DFT results

r²SCAN gives a Ga atom (bonded to 5 O; 3.68 Å from the defect) at interstitial H (charge +1; as a hydroxyl; nearest metals Zn at 2.3 Å, In at 2.6 Å, Ga at 2.6 Å, Zn at 2.7 Å and In at 3.0 Å) in amorphous InGaZnO4 (cooled at 270 K/ps) (remark: such values missed their lab check; a learned potential made the glass) a quadrupole coupling C_Q of ⁷¹Ga of -9.6 MHz and a field-gradient asymmetry η of 0.47.
ωB97M-V/SMD//B3LYP-D4 predicts that the Si–O bond-breaking reaction with two HF in aqueous etching of SiO$_2$, modeled by the Si(OH)F$_2$-OSiH$_3$ cluster (reactants plus 3 explicit H2O, preformed etchant complex conc. 1 M, associative mechanism) (remark: this method missed its lab check) has a Gibbs energy of the reactant complex relative to the separated reactants (25 °C) of 31.7 kJ/mol, a Gibbs energy of the first transition state relative to the separated reactants (Si-F forms, 25 °C) of 36.3 kJ/mol, a Gibbs energy of the first intermediate relative to the separated reactants (adduct, 25 °C) of 15.9 kJ/mol, a Gibbs energy of the second transition state relative to the separated reactants (2 H transfers, 25 °C) of 30.6 kJ/mol, a Gibbs energy of the second intermediate relative to the separated reactants (adduct, 25 °C) of 29.6 kJ/mol and a Gibbs energy of the fourth transition state relative to the separated reactants (Si-F forms and H transfer, 25 °C) of 24.0 kJ/mol.
HSE06-D3(BJ)//r2SCAN+rVV10 predicts that the reaction O-SiH2I* + NH2 → O-SiHI* + NH3 (hydrogen abstraction by a radical; following O-H* + SiH2I2 → O-SiH2I* + HI; the grafted Si is bonded to one O of the surface) on low-cristobalite SiO$_2$(101) carrying 4.9 single (Q³) SiOH groups per 100 Å² (in-plane supercell area of 1.63 nm²) has a lowest unoccupied level of the slab (after the step, with any gaseous product gone, relative to vacuum) of -3.35 eV.
r2SCAN+rVV10//rev-vdW-DF2 gives the isomerization of adsorbed cyclo[CH$_2$CHCHCHCHCH] to adsorbed open-chain CH$_2$CHCHCHCHCH on the (111) surface of copper (remark: the same calculation in rev-vdW-DF2 missed its lab check) an activation barrier from the adsorbed reactant of 1.68 eV.
HSE06+rVV10 on r2SCAN+rVV10 geometries predicts that Re on free-standing 1L h-BN with a V_B whose 3 under-coordinated rim atoms are replaced by O (remark: not checked against measurements; the top is a crossing of two electronic states; a trap on the path costs more to leave; assumes that the spin changes freely) has a barrier to pass through the sheet from where it lands of 2.11 eV.
PBE0-D3(BJ)/SMD//B3LYP-D4 with no outer waters and a literature proton hydration energy predicts that the aqueous deprotonation reaction [In(SO$_4$)(H$_2$O)$_5$]⁺ → [In(SO$_4$)(OH)(H$_2$O)$_4$] + H⁺ (ligand, in any protonation state: sulfate) (remark: the same calculation in ωB97M-V/SMD missed its lab check; the method's mean absolute error on like measurements is 4.1 log units) has a pKa at 25 °C of 2.8.
RPBE + transition-state theory with r2SCAN vibrations gives ruthenium–silicon divacancy in Ru$_2$Si (Pnma) (remark: the same calculation in r2SCAN missed its lab check on diffusion in compounds; its lowest form is 2 × Ru vacancy plus Ru on Si's site; a lower path may exist) a log10 of the defect's own diffusion coefficient in cm²/s at 300 °C (along b) of -17.2.
HSE predicts that the Nb$_{Hf}$ defect in monoclinic hafnium dioxide (remark: this method missed its lab check on levels) has a zero phonon line (hole capture at charge 0) of 3.75 eV, a relaxation energy (hole capture at charge 0) of 0.93 eV, a mean phonon energy (hole capture at charge 0) of 80 meV, a lower bound on the Huang Rhys factor (hole capture at charge 0) of 11.6, a classical barrier to nonradiative capture (hole capture at charge 0) of 2.15 eV and an emission peak if radiative (hole capture at charge 0) of 2.82 eV.
harmonic transition-state theory on RPBE//rev-vdW-DF2 gives SiBr$_2$Cl* → SiBr$_2$* + Cl* on the Si-terminated (10$\bar{1}$1) surface of hexagonal MoSi$_2$ (remark: the surface itself rearranges) a log10 of the forward rate constant in s⁻¹ (200 °C) of 9.6, a log10 of the forward rate constant in s⁻¹ (300 °C) of 10.2, a log10 of the forward rate constant in s⁻¹ (400 °C) of 10.6 and a log10 of the backward rate constant in s⁻¹ (300 °C, per site at unit coverages) of 3.4.
DD-r2SCAN gives a nearest-neighbor H$_{i}$–H$_{i}$ pair in CuAu-type In$_{0.5}$Ga$_{0.5}$As (ordered phase of the alloy, minimum-energy defect configuration at each q) (remark: not checked against measurements) a lowest principal value of the elastic dipole (positive if it expands the crystal) (charge 0) of 2.5 eV, a middle principal value of the elastic dipole (positive if it expands the crystal) (charge 0) of 2.5 eV and a highest principal value of the elastic dipole (positive if it expands the crystal) (charge 0) of 2.8 eV.
r2SCAN+rVV10//rev-vdW-DF2 predicts that the reaction WHCp2* → WCp2* + H* on W(110) (remark: the same calculation in rev-vdW-DF2 missed its lab check) has an activation barrier from the adsorbed reactant of 0.14 eV.
HSE06 + Boltzmann transport with a constant relaxation time predicts that HfSb (Cmcm) (crystal structure from r²SCAN, cell edges a, b, c in order of increasing length) (remark: the same calculation in r2SCAN missed its lab check on Hall coefficients for a constant mean free path; the mean Hall coefficient's sign depends on the scattering that is assumed) has an ordinary weak-field Hall coefficient at 295 K (negative if electron-like) (field along a) of -1.60 ×10⁻¹⁰ m³/C, an ordinary weak-field Hall coefficient at 295 K (negative if electron-like) (field along b) of 6.75 ×10⁻¹⁰ m³/C, an ordinary weak-field Hall coefficient at 295 K (negative if electron-like) (field along c) of -3.21 ×10⁻¹⁰ m³/C and an ordinary weak-field Hall coefficient at 295 K (negative if electron-like) (averaged over directions) of 0.647 ×10⁻¹⁰ m³/C.
B2GP-PLYP-D3(BJ)//ωB97X-D3(BJ) predicts that the gas-phase dissociative ionization e⁻ + Nb(OEt) → Nb⁺ + OEt + 2 e⁻ (remark: not checked against measurements; an atom's spin-orbit lowering may be too small; a structure keeps a stray imaginary mode) has a thermochemical threshold energy at 0 K of 10.99 eV.
r²SCAN gives a nearest-neighbor Li$_{Mg}$–V$_{O}$ pair in MgO (magnesia) (lowest-energy structure taken separately for each charge) (remark: not checked against measurements) a transition level above valence band (+1/0) of 2.45 eV, a pressure coefficient of the transition level's height above the valence band (+1/0) of -12 meV/GPa and a pressure coefficient of the transition level's depth below the conduction band (+1/0) of 74 meV/GPa.
r2SCAN+rVV10//rev-vdW-DF2 gives the reaction CCHCHCHO* → CCHCHCO* + H* on Ru(10-11) (remark: not checked against measurements) a reaction energy (each species adsorbed separately) of -0.54 eV.
B2GP-PLYP-D3(BJ)//ωB97X-D3(BJ) gives the gas-phase dissociative ionization e⁻ + Ru(C2Me2)(CO)4 → Ru(C2Me2)(CO)3⁺ + CO + 2 e⁻ (C2Me2: 2-butyne) (remark: not checked against measurements) a thermochemical threshold energy at 0 K of 8.58 eV.